| Crystal | Space group | Theory | Volume per atom [Å³/atom] |
|---|---|---|---|
| LaGaSnO5 | Pbam | DFT (r2SCAN) | 13.0 |